Calculated properties

clean Mo(110) surface, band of the antisymmetric deformation of CH3 bonded to Mo and Si (the higher in wavenumber of 2 such; 2 modes per cell) at the reacting site before the step Cl* + SiMe3* → SiMe3Cl (earlier: SiMe3Cl dissociates at its bond to Cl), cell area 1.1 nm² by rev-vdW-DF2 (remark: such values missed their lab check in r2SCAN+rVV10) → intensity-weighted ⟨ν̃_harm⟩ 1412 cm-1
4H-SiC, magnesium-scandium pair (Mg_Si–Sc_Si), 4H polytype, charge -1, spin 1, on the hexagonal site of Si and the quasi-cubic site of Si, about C1 symmetry, nucleus: Sc with 4 C at 2.10 to 2.18 Å, part of the defect, 2.1 Å from the atom with the most spin by r2SCAN on HSE06 geometries (remark: transition-metal guests' couplings missed their lab check; the ground state is unsure) → isotropic ⁴⁵Sc hyperfine coupling constant A_iso 26.5 MHz, ⁴⁵Sc dipolar hyperfine coupling constant T (A∥ = a_iso + 2T) 14.0 MHz
amorphous In-Ga-Zn-O (In:Ga:Zn = 2:1:3), O atom (bonded to 3 In; 3.17 Å from the defect) at an O vacancy holding one H (charge +1; as H on metal; the missing O was bonded to 2 In and 2 Zn; nearest metals Zn at 2.0 Å, In at 2.1 Å, In at 2.4 Å, Zn at 2.5 Å and Zn at 3.5 Å) by r²SCAN (remark: not checked against measurements; a learned potential made the glass; without the cell's charged background, about 0.2 eV higher per unit of positive charge; with the core hole its sign may differ) → initial-state O 1s core-level binding energy shift relative to the O average in the defect-free film -0.11 eV, initial-state contribution to the O 1s binding energy shift, referenced to the same atom with no defect present 0.08 eV
InSb (F-43m) with Tl replacing 3.12% of the In atoms (4.5×10²⁰ cm⁻³), periodically repeated neutral impurity, at the pure host's r2SCAN+rVV10 lattice constants, SOC not included by TASK on r2SCAN geometries (remark: not checked against measurements) → VBM shift upon doping, with host-core alignment 0.014 eV, VBM spectral weight 100 %, thallium character of the valence band edge 0.7 %, CBM shift upon doping, with host-core alignment -0.062 eV, retained spectral weight at the conduction band minimum (CBM) 97 %, Tl contribution to the conduction band minimum 3.7 %
cubic Sc2O3 (Ia-3), interstitial H next to interstitial H, charge 0, C1 symmetry by r²SCAN (remark: the structure may be metastable in r2SCAN) → H-H bond distance at the defect site 0.740 Å, total magnetic moment (spin contribution) 0 Bohr magnetons
addition reaction Nb((CH3)3CN)(N(CH3)2)3 + SiH2Cl2 → Nb(SiH2ClNC(CH3)3)(N(CH3)2)3Cl in the gas phase by ωB97M-V//ωB97X-D3(BJ) (remark: not checked against measurements; a far lower saddle may exist) → ΔH‡(298 K) relative to separated reactants on the singlet surface -10.4 kJ mol⁻¹
α-cristobalite SiO2(101) with a single-silanol density of 4.9 nm⁻², band of the torsion of OH bonded to Hf (mixed with the skeletal bend at Hf bonded to Cl and four O; the lower in wavenumber of 2 such; one mode per cell) at the reacting site before the step O-HfCl(OH)2* + H2O → O-Hf(OH)3* + HCl (earlier: HfCl4 binds at O-H and loses Cl as HCl, then H2O replaces the grafted group's Cl with OH, releasing HCl (twice)), cell area 1.6 nm² by r2SCAN+rVV10 (remark: less sure, as it couples to atoms that were held) → contribution of the assigned motion to the band 63 %
hafnon (HfSiO4), lanthanum-phosphorus pair (La_Hf–P_Si), charge state 0 by r²SCAN (remark: such values missed their lab check) → initial-state ΔBE(Si 2p) vs. defect-free crystal (single atom at r = 4.6 Å from defect center) -0.27 eV
bare cubic TaN(100), distorted, Si atom (in I2Si; bonded to 2 I, and to Ta of the surface) of reacted SiI4 (split into I2Si (on Ta) and 2 × I (on Ta)), coverage 0.65 per nm² by r2SCAN+rVV10 (remark: the thin slab distorts; the surface is metastable, as it has a lower form; other products may be lower) → shortest Si-I bond distance 2.79 Å, largest bonded Si–I distance 2.85 Å, adsorbate–surface Si–Ta bond length 2.72 Å, z − z(top heavy atom of the adsorbate-free surface) 2.2 Å
oxidative attack of H2O2 on the Si–Si bond of Si(SiH3)F2–SiH3 (a cluster representing silicon) in water, 6 more waters included explicitly, 1 mol dm⁻³ etchant, oxidation proceeds stepwise by r2SCAN-D4/SMD//B3LYP-D4 (remark: this method missed its lab check; in ωB97M-V/SMD it lies below a neighboring minimum, so is no barrier from that side) → ΔG at 25 °C from the separated reactants to the first transition state (Si–O bond formation with hydrogen transfer) 17.6 kJ mol⁻¹
InGaZnO4 (P2/m, #10), gallium-site rhodium (Rh_Ga), Ga and Zn ordered in rows, charge -1, spin 1/2, about Cs symmetry, nucleus: O with 2 Ga at 1.87 to 2.15 Å and 2 Zn at 1.99 Å, 3.67 Å from the atom with the most spin by r2SCAN on HSE06 geometries (remark: in a test radical the isotropic part was over 25% off the all-electron value) → isotropic ¹⁷O HFCC -10.7 MHz, anisotropic part b of the ¹⁷O hyperfine interaction (A∥ = a_iso + 2b) -1.36 MHz
wurtzite GaN (P63mc, #186), beryllium-zinc pair (Be_Ga–Zn_Ga), net spin moment: 1 μB for charge -1, 0 μB for charge -2 by HSE06 + one-dimensional multiphonon theory (remark: the pair isn't bound at some charges; such values missed their lab check badly, and real capture can be far faster) → electron capture cross-section σn at 300 K via direct multiphonon emission, defect charge q = -1 before capture 7e-23 cm², electron capture cross-section σn at 150 K via direct multiphonon emission, defect charge q = -1 before capture 1.3e-24 cm², electron capture cross-section σn at 450 K via direct multiphonon emission, defect charge q = -1 before capture 1.3e-21 cm², direct multiphonon electron capture coefficient at 300 K for the defect in charge state -1 1.8e-15 cm³/s, activation energy of the electron capture cross-section near 300 K, charge state -1 0.18 eV